La$_2$Co$_3$As$_4$ [P$\bar{4}$m2] / r²SCAN / G 64.9 GPa / Young's modulus (Y) 161 GPa / Poisson's ratio 0.24 / crystallographic density D$_x$ 7.49 g/cm3 / inverse volume compressibility 104 GPa / A^U 0.23
Ca$_2$Au$_2$Zn$_{15}$ [R$\bar{3}$m] / r²SCAN / G 40.2 GPa / Young's modulus (Y) 104 GPa / Poisson's ratio 0.29 / crystallographic density D$_x$ 7.87 g/cm3 / inverse volume compressibility 84.4 GPa / A^U 0.27
FeNi$_3$Pt [P$\bar{1}$] / r²SCAN / G 83.9 GPa / Young's modulus (Y) 223 GPa / Poisson's ratio 0.33 / crystallographic density D$_x$ 11.9 g/cm3 / inverse volume compressibility 213 GPa / A^U 0.88
BaBi$_3$Fe$_3$TiO$_{12}$ [R3] / r2SCAN+U / G 49.4 GPa / Young's modulus (Y) 128 GPa / Poisson's ratio 0.30 / crystallographic density D$_x$ 7.64 g/cm3 / inverse volume compressibility 103 GPa / A^U 2.3
YAl2Sn [P4/mmm] / r²SCAN / G 27.8 GPa / Young's modulus (Y) 73.7 GPa / Poisson's ratio 0.32 / crystallographic density D$_x$ 5.09 g/cm3 / inverse volume compressibility 69.6 GPa / A^U 0.16
Zr$_5$Pb$_3$S [P6$_3$/mcm] / r²SCAN / G 64.3 GPa / Young's modulus (Y) 162 GPa / Poisson's ratio 0.26 / crystallographic density D$_x$ 9.39 g/cm3 / inverse volume compressibility 113 GPa / A^U 0.04
GdNiP [P6$_3$/mmc] / r²SCAN / G 65.3 GPa / Young's modulus (Y) 167 GPa / Poisson's ratio 0.28 / crystallographic density D$_x$ 7.92 g/cm3 / inverse volume compressibility 125 GPa / A^U 0.14
Mg$_2$GaCrN$_4$ [Pmn2$_1$] / r²SCAN / G 69.8 GPa / Young's modulus (Y) 182 GPa / Poisson's ratio 0.31 / crystallographic density D$_x$ 4.00 g/cm3 / inverse volume compressibility 156 GPa / A^U 0.14
Sc$_3$CuC$_2$ [P6$_3$/mmc] / r²SCAN / G 52.7 GPa / Young's modulus (Y) 134 GPa / Poisson's ratio 0.27 / crystallographic density D$_x$ 4.05 g/cm3 / inverse volume compressibility 94.5 GPa / A^U 0.26
C$_{10}$H$_{14}$Cu$_2$I$_2$N$_4$Se$_2$ [P2$_1$/c] / r2SCAN+rVV10 / G 10.4 GPa / Young's modulus (Y) 26.3 GPa / Poisson's ratio 0.27 / crystallographic density D$_x$ 3.04 g/cm3 / inverse volume compressibility 18.6 GPa / A^U 0.50
RbCeMnSe$_3$ [Cmcm] / r2SCAN+rVV10 / G 10.9 GPa / Young's modulus (Y) 28.5 GPa / Poisson's ratio 0.31 / crystallographic density D$_x$ 4.70 g/cm3 / inverse volume compressibility 23.0 GPa / A^U 12
Hf2CuP [P21/m] / r²SCAN / G 102 GPa / Young's modulus (Y) 254 GPa / Poisson's ratio 0.25 / crystallographic density D$_x$ 11.4 g/cm3 / inverse volume compressibility 165 GPa / A^U 0.31
Zr$_2$VFe$_3$ [R$\bar{3}$m] / r²SCAN / G 71.6 GPa / Young's modulus (Y) 180 GPa / Poisson's ratio 0.25 / crystallographic density D$_x$ 7.22 g/cm3 / inverse volume compressibility 121 GPa / A^U 0.12
Ti$_8$Nb$_2$CrSb$_5$ [I422] / r²SCAN / G 63.4 GPa / Young's modulus (Y) 162 GPa / Poisson's ratio 0.28 / crystallographic density D$_x$ 6.96 g/cm3 / inverse volume compressibility 122 GPa / A^U 0.37
Sc$_3$SeS$_3$ [I4$_1$32] / r²SCAN / G 44.4 GPa / Young's modulus (Y) 110 GPa / Poisson's ratio 0.24 / crystallographic density D$_x$ 3.48 g/cm3 / inverse volume compressibility 69.5 GPa / A^U 0.41
SrAg$_3$In [Cm] / r²SCAN / G 11.2 GPa / Young's modulus (Y) 31.4 GPa / Poisson's ratio 0.39 / crystallographic density D$_x$ 7.17 g/cm3 / inverse volume compressibility 43.7 GPa / A^U 8.0